Simulation summary

amorphous InGaZnO4 with 6.9 OH per nm², etch step *Zn + *OH + HF(g) → *Zn-F + H2O(g) (HF turning OH into H2O, with its F going to Zn), 1.16 nm² cell by r2SCAN+rVV10 (remark: not checked against measurements; one patch of a glass that a learned potential made; the surface is metastable, as it has a lower form) → reactant adsorption energy before reaction (negative means binding) -0.97 eV, net reaction energy including product desorption, relative to the separated reactants 0.23 eV, overall reaction energy at the most favorable site found, separated reactants to separated products -0.33 eV, energy of the adsorbed product state with respect to the separated reactants -1.34 eV